Simulation summary

We ran PBEsol on Cl substituting for N (site 5 of 7) in Hf2ZrTi4N7 (space group I4mm) (14.3% Cl) and found that its average DOS within approximately ±0.4 eV of the Fermi level is 0.420 states/eV per atom.
When the CdSnSbBi(11-20) surface (space group R3m, No. 160) (thickness t = 4.7 Å) is calculated with PBEsol, the surface formation energy is 0.35 J/m^2.
When InGaAlAs3 (space group Cm) is calculated with PBE, the ΔE_f is -0.35 eV per atom.
We ran PET-OMat-S (machine-learned potential) on ScInAlBP4 (space group Cm, No. 8) and found that its Debye temperature derived from elastic moduli is 418.0 K.
When a neutral Ga-site vacancy (site 1 of 3) in Ga3AlO6 (space group Cm, No. 8) (30 atoms/cell) is calculated with PBE+D3(BJ), the total spin magnetic moment of the cell is 3 μ_B and the highest spin magnetic moment among all atomic sites is 0.490 μ_B.
When BiSb3Se2Te4 (space group Cm) is calculated with PBE, the shortest nearest-neighbor distance is 2.715 angstrom.
When Sn2Ge6S3Se5 (space group Pm, No. 6) is calculated with rev-vdW-DF2, the volume is 23.7 A^3/atom.
We ran PBE on PbSn4Se5 (space group I4/mmm, No. 139) and found that its single-crystal elastic constant C33 is 121.1 GPa, its single-crystal elastic constant C44 is 17.07 GPa and its Poisson's ratio (Hill) is 0.255.
When Ca2Cu (space group Pnma, No. 62) is calculated with PBEsol, the ΔE_f is -0.09 eV per atom.
Measurements on InP (F-43m) find a band gap of 1.35 eV (cubic (-43m)). We ran HSE06@PBE on cubic indium monophosphide (space group F-43m, No. 216) and found that its calculated minimum direct band gap is 1.076 eV.
When the silver orthothiophosphate(100) surface (space group Pmn2_1, No. 31) (thickness t = 7.5 Å) is calculated with PBEsol, the mean nearest-neighbour (NN) spacing is 2.193 angstrom, the film thickness (nucleus to nucleus) is 7.228 angstrom and the shortest nearest-neighbor distance is 2.021 angstrom.
When the CsCd4P3(11-20) surface (space group R-3m, No. 166) (thickness t = 4.3 Å) is calculated with r2SCAN, the VBM depth below vacuum is 3.37 eV.
Experiment gives SiC (phase not stated) a mean surface energy of 2.8 J/m² (ceramic). When the (10-10) surface of SiC (space group P63/mmc) (4.9 Å film) is calculated with PBE+rVV10L (remark: doubtful: it includes the strain energy of another functional's geometry), the surface formation energy is 2.94 J/m^2.
When the (11-20) surface of AlB2-type TiB2 (space group P6/mmm) (9.1 Å film) is calculated with PBE (remark: doubtful: it includes the strain energy of another functional's geometry), the surface formation energy is 4.07 J/m^2.
We ran rev-vdW-DF2 on NbMo3Se5Te3 (space group P3m1, No. 156) and found that its ΔE_f is -0.54 eV per atom.
We ran LDA on FeCoSi4 (space group R-3m, No. 166) (remark: doubtful: it includes the strain energy of another functional's geometry) and found that its ΔE_f is -0.52 eV per atom.
We ran PBE+D4 on Cu7AgCd4 (space group Amm2, No. 38) and found that its calculated energy band gap is 0.00 eV.
When a neutral Ge-site vacancy (next to 4 Ge) in Ge3Si11 (space group R3m, No. 160) (42 atoms/cell) is calculated with HSE06 (remark: doubtful: the moment doesn't fit the electron count, so bands are partly filled on this k-mesh), the calculated electronic gap between occupied and empty levels is 0.000 eV, the total spin magnetic moment of the cell is 1 μ_B and the highest spin magnetic moment among all atomic sites is 0.132 μ_B.
As measured, bulk SnSe (layered orthorhombic, Pnma) has a band gap of 0.86 eV (298 K). When the (110) surface of rock-salt SnSe (space group Fm-3m) (6.3 Å film) is calculated with HSE03, the calculated energy band gap is 0.00 eV.
We ran PBEsol on substitutional Hf on the Zr site in ZrTi2N3 (space group P-3m1, No. 164) (1-in-4 replacement) (remark: doubtful) and found that its substitution energy is -0.14 eV.
When TiMoS2Te2 (space group P-6m2, No. 187) is calculated with LDA, the average DOS within approximately ±0.4 eV of the Fermi level is 0.623 states/eV per atom and the highest spin magnetic moment among all atomic sites is 0.005 μ_B.
We ran PBEsol on substitutional Bi on the Cd site (next to 4 Se) in Cd5Se4Te (space group Cm, No. 8) (1-in-15 replacement) and found that its unit-cell edge length a is 7.618 angstrom, its cell parameter along the b axis is 21.85 angstrom, its cell parameter along the c axis is 4.401 angstrom, its ⟨d_NN⟩ (dopant site, 4-fold coordination) is 2.893 angstrom and its change in cell volume per atom is 1.729 %.
We ran LDA on the CdZn4Se5(11-20) surface (space group R3m, No. 160) (thickness t = 6.1 Å) (remark: doubtful: it includes the strain energy of another functional's geometry) and found that its surface formation energy is 0.51 J/m^2.
We ran PBEsol on a neutral Mg-site vacancy (site 2 of 4) in Mg7La (space group P4/mmm, No. 123) (+2% biaxial (001) strain, 64-atom supercell, La-rich conditions) and found that its E_form is 1.76 eV.